First-principles data

Mn2MoGe (I4/mmm) | r2SCAN meta-GGA | magnetic moment per atom: 0.0 Bohr magnetons per atom
Ga22Si2O13 (C2/m) | the learned potential PET-MAD, at its own relaxed structure and not DFT's | volume after relaxation with a machine learning potential: 14.96 Å^3/atom | MLIP formation energy (MLIP-relaxed structures): -1.198 eV per atom | ΔE_MLIP vs. competing phases (all phases MLIP-relaxed): 141 meV atom⁻¹
YFe5CoNi3Si4 (Ima2) | r2SCAN meta-GGA | bulk modulus K: 157 GPa
VTeS (C2/m) | r2SCAN+rVV10 | calculated bandgap: 0.0 eV